At the rev-vdW-DF2 level, HCO adsorbed on Mo(110) already carrying 4.5 N(CH₃)₂ adsorbates per square nanometre (1.12 nm² cell) shows a net Bader charge of the adsorbate of -1.18 e, a ΔΦ (after minus before adsorption) of 0.04 eV and a highest unscaled harmonic adsorbate frequency ω_max of 2864 1/cm.